DFT results

At the PBEsol on HSE06 geometries level, the O vacancy in A-type lanthanum oxide (charge -1, spin 1/2, on the O site with 6 La at a mean 2.73 Å, about C3v symmetry, nucleus: La with 7 O at 2.31 to 2.76 Å, 3.86 Å from the atom with the most spin, mean of 3 alike) (remark: hardly checked against measurements for such a metal; this charge is never the stable one; the defect's images may have set the spin's place; the orbital term is left out, and may be large; the isotropic part lacks core polarization) shows an A<sub>iso</sub>(¹³⁹La) of 13.9 MHz and a lanthanum-139 axial hyperfine parameter b (with A∥ = a + 2b) of -0.33 MHz.